Kr [Im-3m]
functional: QSGW
computed electronic band gap: 12.51 eV
expt.: Kr (solid, Fm-3m): band gap = 11.7 eV

theta-CuAl<sub>2</sub>, under uniaxial strain of -1.5% in the [100] direction
functional: HSE06
computed electronic band gap: 0.00 eV
expt.: unstrained CuAl2 (CuAl2 type, I4/mcm): band gap = 0 eV (a metal, no gap)

BaSrAg2Au2Sn2Se8 [P2]
functional: revM11
computed electronic band gap: 5.43 eV

GaAuSe<sub>2</sub> [P-4m2], keeping the AgGaSe<sub>2</sub> lattice
functional: PBEsol+D3(BJ)
computed electronic band gap: 0.00 eV